Computed values

Compound & Symmetry & Case & Theory & Remark & Result \\
\hline
AlYN$_2$ & P4/mmm, no. 123 & - & GGA-PBE & - & harmonic mean of the directional hole effective masses 0.235 m₀ \\
ilmenite-type magnesium metastannate & - & at 3 gigapascals & PBEsol+D3(BJ) & - & calculated minimum direct band gap 3.032 eV \\
TaAsO & P2$_1$/c, no. 14 & - & MACE-MPA-0 (machine-learned potential) & - & lowest zone-centre optic mode frequency (negative when imaginary) 15.14 cm-1 \\
Li16Nb2N8O & R-3 & - & PET-OMat-S (machine-learned potential) & - & atomic volume 9.7 Å^3/atom \\
ordered Sc$_{0.6}$Al$_{0.4}$N & C2/m, no. 12 & - & GGA-PBEsol & - & average electron effective mass 0.30 m₀ \\
Nb$_4$Ta$_3$C$_7$ & C2/m, no. 12 & - & GGA-PBEsol & - & density of electronic states g(E) within roughly 0.4 eV on either side of the Fermi level 0.331 states/eV per atom \\
ReSnSSe$_3$ & P3m1, no. 156 & - & SevenNet-0 (machine-learned potential) & doubtful: it includes the strain energy of another functional's geometry & formation energy -0.10 eV per atom \\
ordered Sn$_{0.5}$Si$_{0.5}$C & P$\bar{4}$m2, no. 115 & lattice parameters set to GeSiC$_2$ values & GGA-PBE & - & average electron effective mass 0.30 m₀ \\